Simulation summary

With GGA-PBEsol, we obtain for ordered PbS0.25Se0.75 in Cmmm an average volume per atom of 28 Å^3/atom.
Calculations on FeCu2 in Fmmm (+0.75% biaxial strain in the (001) plane) with GGA-PBEsol (remark: not the ground state) yield an average volume per atom of 11 Å^3/atom.
Calculations on RuPtAl2 in Pmmm (ordered, space group P4/mmm, 33% unlike pairs) with r²SCAN yield an average volume per atom of 14 Å^3/atom.
With GGA-PBEsol, we obtain for TiIr4In3 in I4/mmm an average volume per atom of 16 Å^3/atom.
With rMS-RPBEl, we obtain for SrCdCu2As2 in P-3m1 an average volume per atom of 20 Å^3/atom.
Calculations on HgZn3S4 in P-43m (P-43m order) with PET-OMAD-S (machine-learned potential) yield an average volume per atom of 21 Å^3/atom.
Calculations on LaFeSe3 in Pnma (FM) with GGA-PBEsol yield an average volume per atom of 21 Å^3/atom.
Calculations on LaYO3 in Imma ((100) in-plane biaxial strain of +2%) with PET-OMat-S (machine-learned potential) yield an average volume per atom of 16 Å^3/atom.
With r²SCAN, we obtain for BaPb5 in P6/mmm an average volume per atom of 33 Å^3/atom.
Calculations on Hf4NbGa3 in I4/mmm with GGA-PBEsol yield an average volume per atom of 18 Å^3/atom.
With optB86b-vdW, we obtain for MgZrCoIn in F-43m an average volume per atom of 17 Å^3/atom.
Calculations on ordered GaSe0.75S0.25 in P6_3mc ([1-100] axis strained uniaxially by -1.2%) with r2SCAN+D3(BJ) yield an average volume per atom of 24 Å^3/atom.